First-principles data

LaScTeO6 [P-31c] by r2SCAN => strongest infrared line 405 cm-1, strongest infrared line's intensity 1635 km/mol, total infrared intensity 7819 km/mol, highest polar longitudinal frequency 726 cm-1
CuGeON [Pmc2₁, No. 26] by r2SCAN => strongest infrared line 740 cm-1, strongest infrared line's intensity 662 km/mol, total infrared intensity 2409 km/mol, highest polar longitudinal frequency 951 cm-1
Bi₃(TeO₆)(BO₃) [P6₃, No. 173] by r2SCAN => strongest infrared line 1280 cm-1, strongest infrared line's intensity 2983 km/mol, total infrared intensity 13956 km/mol, highest polar longitudinal frequency 1315 cm-1
TeS₂ [C2, No. 5] by r²SCAN+rVV10 and r²SCAN => strongest infrared line 164 cm-1, strongest infrared line's intensity 150 km/mol, total infrared intensity 279 km/mol, highest polar longitudinal frequency 413 cm-1
ZnMnSnO₄ [P4₁22, No. 91] by r²SCAN+U and HSE06 => strongest infrared line 378 cm-1, strongest infrared line's intensity 643 km/mol, total infrared intensity 4149 km/mol, highest polar longitudinal frequency 657 cm-1
Ag₂Mg₂TeO₆ [C2/m, No. 12] by r2SCAN => strongest infrared line 629 cm-1, strongest infrared line's intensity 1327 km/mol, total infrared intensity 5327 km/mol, highest polar longitudinal frequency 736 cm-1
wurtzite CdSe [P63mc] by r²SCAN+rVV10 and r²SCAN => strongest infrared line 169 cm-1, strongest infrared line's intensity 199 km/mol, total infrared intensity 308 km/mol, highest polar longitudinal frequency 207 cm-1 [lab value: zone-centre LO phonon 210 cm⁻¹ (bulk, Raman)]
β-Ni₂P₂O₇ by r²SCAN+U and HSE06 => strongest infrared line 1060 cm-1, strongest infrared line's intensity 2242 km/mol, total infrared intensity 8817 km/mol, highest polar longitudinal frequency 1261 cm-1
Ba5Mo2O10 [Cc] by r²SCAN+U and PBEsol+U => strongest infrared line 521 cm-1, strongest infrared line's intensity 1303 km/mol, total infrared intensity 15715 km/mol, highest polar longitudinal frequency 777 cm-1
MgCr₂F₁₂ [P1̄, No. 2] by r²SCAN+U+rVV10 and HSE06 => strongest infrared line 603 cm-1, strongest infrared line's intensity 1079 km/mol, total infrared intensity 5655 km/mol, highest polar longitudinal frequency 811 cm-1
Ba₃LaYS₆ [R3̄c, No. 167] by r²SCAN+rVV10 and r²SCAN => strongest infrared line 168 cm-1, strongest infrared line's intensity 1777 km/mol, total infrared intensity 4921 km/mol, highest polar longitudinal frequency 316 cm-1
Na₂AgF₄ [P2₁/c, No. 14] by r²SCAN and HSE06 => strongest infrared line 409 cm-1, strongest infrared line's intensity 258 km/mol, total infrared intensity 1120 km/mol, highest polar longitudinal frequency 496 cm-1
MnSnF₆ [R3̄, No. 148] by r²SCAN+U and HSE06 => strongest infrared line 550 cm-1, strongest infrared line's intensity 706 km/mol, total infrared intensity 1882 km/mol, highest polar longitudinal frequency 634 cm-1
Mn₃Cr₂Ge₃O₁₂ [Ia3̄d, No. 230] by r²SCAN+U and HSE06 => strongest infrared line 711 cm-1, strongest infrared line's intensity 3024 km/mol, total infrared intensity 13618 km/mol, highest polar longitudinal frequency 824 cm-1
KHSeO₃ [P1̄, No. 2] by r2SCAN => strongest infrared line 3119 cm-1, strongest infrared line's intensity 2074 km/mol, total infrared intensity 3874 km/mol, highest polar longitudinal frequency 3192 cm-1
ScSb₃S₆ [P2₁/m, No. 11] by r²SCAN+rVV10 and r²SCAN => strongest infrared line 180 cm-1, strongest infrared line's intensity 1641 km/mol, total infrared intensity 6548 km/mol, highest polar longitudinal frequency 369 cm-1
CaGe(SO₄)₃ [R3c, No. 161] by r2SCAN => strongest infrared line 922 cm-1, strongest infrared line's intensity 2375 km/mol, total infrared intensity 12713 km/mol, highest polar longitudinal frequency 1354 cm-1
BaHfGe2O7 [C2] by r2SCAN => strongest infrared line 709 cm-1, strongest infrared line's intensity 1739 km/mol, total infrared intensity 8995 km/mol, highest polar longitudinal frequency 872 cm-1
α-UOF₄ by r2SCAN => strongest infrared line 328 cm-1, strongest infrared line's intensity 604 km/mol, total infrared intensity 2006 km/mol, highest polar longitudinal frequency 924 cm-1
tavorite LiFe(SO4)F [P-1] by r²SCAN+U and HSE06 => strongest infrared line 1158 cm-1, strongest infrared line's intensity 928 km/mol, total infrared intensity 4236 km/mol, highest polar longitudinal frequency 1252 cm-1
Nd₅O₄(TeO₃)₂Cl₃ [C2/m, No. 12] by r2SCAN => strongest infrared line 310 cm-1, strongest infrared line's intensity 2484 km/mol, total infrared intensity 13061 km/mol, highest polar longitudinal frequency 880 cm-1
Cu₃NbTe₂Se₂ [Cmm2, No. 35] by r²SCAN+rVV10 and r²SCAN => strongest infrared line 309 cm-1, strongest infrared line's intensity 64.8 km/mol, total infrared intensity 187 km/mol, highest polar longitudinal frequency 312 cm-1
Zr3GeO8 [I-42m] by r2SCAN => strongest infrared line 545 cm-1, strongest infrared line's intensity 4254 km/mol, total infrared intensity 13351 km/mol, highest polar longitudinal frequency 797 cm-1
WMo2Se6 [P-6m2] by r²SCAN+rVV10 and r²SCAN => strongest infrared line 287 cm-1, strongest infrared line's intensity 170 km/mol, total infrared intensity 211 km/mol, highest polar longitudinal frequency 355 cm-1